## interstitial O near the a-SiO2/a-InGaZnO4 interface (model 2), 1.9 Å into the amorphous SiO2 from interface 2, bonded to 1 O at charge +1, bonded to 1 In + 1 Si at charge -2
TASK results
remark: one site in one model; the same calculation in HSE06 missed its lab check
E(+1/0) − EV, with EV of amorphous InGaZnO4: 0.64 eV